Cd3HgSeTe3 (Cm) was studied in PET-OMat-S+D3(BJ) (machine-learned potential), where its shear modulus (Hill average) equals 12.22 GPa, its Young's modulus (Hill average) equals 33.32 GPa, its highest zone-centre vibration of the computed cell equals 169.0 cm⁻¹, its energy of mixing from Cd4SeTe3 and Hg4SeTe3 in the Cm structure equals 2.511 meV/atom, its Poisson's ratio (Hill average) equals 0.363 and its longitudinal speed of sound in a polycrystal equals 3.019 km/s.